Calculated properties

LAK on r²SCAN geometries run on non-crystalline In–Ga–Zn oxide with [In]:[Ga]:[Zn] = 1:3:6, O atom (bonded to 1 In, 1 Ga and 2 Zn; 3.37 Å from the defect) at an O vacancy (charge 0; the missing O was bonded to 1 Ga and 3 Zn; nearest metals Zn at 1.5 Å, Ga at 1.5 Å, Zn at 2.0 Å, Zn at 2.3 Å and Zn at 3.4 Å) (remark: such values missed their lab check; a learned potential made the glass) finished: C_Q(¹⁷O) = -2.95 MHz
RPBE//r²SCAN+rVV10 run on Si(110)-H surface (one H on each top Si atom) at an adsorbed HF coverage of 2.4 per nm², reaction HF(g) → HF(surface, split or whole), lateral cell area of 1.25 nm² (remark: r2SCAN+rVV10 missed its lab check on metals; a rebuilt layer, which a real surface needn't reach) finished: mean ΔE_rxn from zero up to this coverage = -0.67 eV, average reaction energy from 1.6 per nm² to this coverage = -0.74 eV
r²SCAN+rVV10 run on Ruddlesden-Popper Ca3Hf2O7, (001) film at +2% biaxial strain, space group Cmc21, the ideal Ruddlesden-Popper cell's axes a ≤ b (remark: this method missed its lab check; r2SCAN+rVV10 missed a lab check of how strain shifts anatase's soft mode) finished: wavenumber of the soft transverse optical phonon polarised along a = 210 cm^-1, polar soft-mode frequency ωSM along b = 210 cm^-1, wavenumber of the soft transverse optical phonon polarised along c = 128 cm^-1, soft-mode share of the a-axis lattice permittivity = 0.20, soft-mode fraction of the ionic dielectric tensor component ε_ion,bb = 0.20, soft-mode fraction of the ionic dielectric tensor component ε_ion,cc = 0.12
DFT (PBEsol) run on S substituting for Al at the metastable Σ5 (310)[001] symmetric tilt grain boundary in θ-CuAl2, 1 solute atom per 0.91 nm² (remark: not checked against measurements) finished: effect of solute on work of separation, per solute atom, Rice-Wang (positive = cohesion-enhancing, negative = embrittling), ground-state solute site on either fracture surface = -0.45 eV